Computed values

When BaMnPdAs2 in P4/nmm is calculated with r2SCAN, the formation enthalpy is -0.9 eV per atom.